With PBEsol, we obtain for the (100) surface of BaCaZnP2 in Cmc21 (8.3 Å film) an electron affinity of 2.59 eV.